| formula | symmetry | case | method | remark | result | expt. |
|---|---|---|---|---|---|---|
| Ta3CN2 | P-62m | - | DFT-r2SCAN | - | volumetric mass density 14.70 g cm⁻³; avg. NN distance r$_{NN}$ 2.235 Å; a-axis length 5.148 Å; c 2.869 Å; average of the 6 shortest interatomic distances from the Ta site 2.237 Å | - |
| NbNi$_2$Al | #194 | - | DFT-PBEsol | - | elastic stiffness coefficient c$_{33}$ 375.2 GPa; elastic stiffness coefficient c$_{44}$ 74.96 GPa; ν$_{VRH}$ 0.299; longitudinal wave speed c$_L$ in a polycrystal 6.553 km/s; transverse elastic wave velocity in the polycrystal 3.509 km/s; Θ$_D$ (elastic) 492.9 K | NbNi2Al (Heusler, Fm-3m): Debye temperature = 280 K |
| CaRhGeSi$_2$ | #107 | in the unit cell of SrRhGeSi$_2$ | DFT-HSE06 | - | computed electronic band gap 0.00 eV | - |
| B19 WIr | #51 | (010) plane strained biaxially by -2.25%, remaining dimensions unchanged | DFT-HSE06 | without LO-TO splitting | top zone-centre optical mode 218 cm⁻¹ | - |
| Hf3ZrS8 | P-3m1 | - | rVV10 | without LO-TO splitting | top zone-centre optical mode 320 cm⁻¹ | - |
| ScRhZn4 | F-43m | +2.4% uniaxial strain along [001] | SevenNet-0 (machine-learned potential) | - | V/N 15.4 Å^3/atom | - |
| MgY$_2$Zn | #225 | - | HISS | - | computed electronic band gap 0.00 eV | - |
| Ba2Co2Zn | R-3m | - | rMS-RPBEl | - | magnetic moment 0.47 Bohr magnetons per atom | - |
| GaAl$_4$As$_5$ | #82 | - | DFT-PBEsol | - | lowest ω$_{opt}$(Γ) (< 0 if imaginary) 98.29 cm⁻¹; orientationally averaged electronic relative permittivity ε$_r$,∞ 10.19; mean long-wavelength refractive index 3.192; double refraction (n$_e$ − n$_o$) -0.002 | - |
| YTiN | P4/nmm | - | MACE-MPA-0 (machine-learned potential) | - | arithmetic mean of the Voigt and Reuss shear moduli 76.47 GPa; Hill-averaged Young's modulus 193.5 GPa; elastic stiffness coefficient c$_{11}$ 219.4 GPa; elastic stiffness coefficient c$_{12}$ 101.0 GPa; elastic stiffness coefficient c$_{13}$ 93.83 GPa; elastic stiffness coefficient c$_{33}$ 219.0 GPa | - |
| Ca2LaN2 | R-3m | - | HSE06+D3(BJ) | - | computed electronic band gap 0.00 eV | - |
| NaMoCl$_6$ | #148 | uniaxial ε_[0001] = +3%, ε$_⊥$ = 0 | SCAN | - | computed electronic band gap 0.00 eV | - |